First-principles data

compound & symmetry & case & functional & remark & result \\
\hline
Cu3GaAl2Se6 & C2 & Tb on Cu's site, site 2a at 0 0 0 & r²SCAN with HSE06 band edges & further charges may be stable & E_ZPL (hole capture, initial charge 0) 1.34 eV; d_FC (hole capture, initial charge state 0) 0.51 eV; mean phonon energy ħω for hole capture at q = 0 19 meV; S (Huang–Rhys, lower bound) for h⁺ capture at q = 0 26.7; classical NMP hole-capture barrier (initial charge state 0) 0.34 eV; PL band maximum ħω_max for radiative capture of a VBM hole in charge state 0 0.83 eV \\
BaSrMgSi2O7 & P21 & K on Ba's site & r²SCAN with HSE06 band edges & further charges may be stable & ZPL of the conduction-band-to-defect transition (initial charge state 0) 4.71 eV; reorganization energy for electron capture by the q = 0 defect 1.25 eV; average phonon energy ⟨ħω⟩ for electron trapping at a defect of charge 0 74 meV; lower bound on the HR factor for electron capture at charge 0 17.0; classical energy barrier to non-radiative electron capture by the defect in charge state 0 2.38 eV; PL band maximum ħω_max for radiative capture of a CBM electron in charge state 0 3.45 eV \\